Calculated properties

r2SCAN run on CuAl5Se8 (F-43m) finished: bulk modulus B0 = 77 GPa